{"formula": "Ti3Ru3AsP2", "sg": "P-6", "xc": "r2SCAN+rVV10", "shear modulus [GPa]": 108, "Young's modulus [GPa]": 281}